Computed values

a Si dangling bond (backed by two Si and one O) near the interface of HfO2 on Si(001), 0.6 Å into the Si from interface 2, the lower (001) face of Si against HfO2, total charge -1, reaction: Si-H + H in a bond of the channel → bare Si + H2 / hybrid DFT (HSE06) (remark: one path at one site in one model; the bonds that change differ from those named; an end point may not be fully relaxed; the reactants have a lower arrangement; this method missed its lab check) / energy of the initial state relative to the neutral dangling bond alone, H2 in the gas and an electron at the conduction edge of Si: -0.15 eV
SiO2/Si(001), Si dangling bond (backed by three Si, a centre of the Pb family) near the interface, 0.9 Å into the Si from interface 1, total charge -1, reaction: Si-H + H in a bond of the channel → bare Si + H2 / HISS (remark: one path at one site in one model; the bonds that change differ from those named; the reactants have a lower arrangement; the same calculation in HSE06 missed its lab check) / energy of the initial state relative to the neutral dangling bond alone, H2 in the gas and an electron at the conduction edge of Si: 0.03 eV